Computed values

[r2SCAN meta-GGA] VCr3 [Cmcm]: ΔH_f = 0.03 eV per atom
[r2SCAN meta-GGA] NaLi5Br6 [C2/m]: ΔH_f = -1.74 eV per atom
[r2SCAN meta-GGA] Fr2PtF6 [P-3m1]: ΔH_f = -2.36 eV per atom
[r2SCAN meta-GGA] Sc6NS2 [P21/c]: ΔH_f = -1.35 eV per atom
[r²SCAN+U] Fr2LiPuBr6 [Fm-3m]: ΔH_f = -1.99 eV per atom
[r2SCAN meta-GGA] Mg6Rh2Cu [P42/mnm]: ΔH_f = -0.28 eV per atom
[r2SCAN meta-GGA] Ce5N4F [C2/m]: ΔH_f = -1.95 eV per atom
[r2SCAN meta-GGA] La2FeIr2 [Immm]: ΔH_f = -0.58 eV per atom
[r2SCAN meta-GGA] Pd3Au4Bi [Immm]: ΔH_f = -0.07 eV per atom
[r2SCAN meta-GGA] K4RhIr3S8 [R-3m]: ΔH_f = -0.89 eV per atom
[r2SCAN meta-GGA] NiRh4Zn5 [P4/mmm]: ΔH_f = -0.41 eV per atom
[r2SCAN meta-GGA] TaPt6Zn [P4/mmm]: ΔH_f = -0.64 eV per atom
[r²SCAN+rVV10] Y2NICl2 [C2/m]: ΔH_f = -2.23 eV per atom
[r2SCAN meta-GGA] YTiIr2Ga [I-4m2]: ΔH_f = -0.89 eV per atom
[r2SCAN meta-GGA] VPd2Au [Pmmm]: ΔH_f = -0.25 eV per atom
[r2SCAN meta-GGA] NiRhPt [I4mm]: ΔH_f = -0.05 eV per atom
[r2SCAN meta-GGA] LaCuAuSn2 [P4/nmm]: ΔH_f = -0.58 eV per atom
[r2SCAN meta-GGA] Fe3NiB2 [Fmm2]: ΔH_f = -0.23 eV per atom
[r2SCAN meta-GGA] GaVO4 [Pnc2]: ΔH_f = -2.29 eV per atom
[r2SCAN meta-GGA] TiNiCuGa [F-43m]: ΔH_f = -0.43 eV per atom
[r²SCAN+rVV10] ZnGeF4 [P-1]: ΔH_f = -2.37 eV per atom
[r2SCAN meta-GGA] FrLa(CO3)2 [C2/c]: ΔH_f = -2.29 eV per atom
[r²SCAN+rVV10] K3GaTe3 [P21/c]: ΔH_f = -1.04 eV per atom
[r2SCAN meta-GGA] YSc3 [Cmcm]: ΔH_f = 0.04 eV per atom